First-principles data

Q: What does hybrid DFT (HSE06) give for NdAlSi2 [P-3m1] (+1.6% biaxial strain in the (0001) plane)?
A: The net magnetization is 0.78 μ_B/atom.

Q: What does PET-OMat-S (machine-learned potential) give for Rb3TaSeTe3 [R3m]?
A: The cell volume per atom is 43.8 Å³ per atom.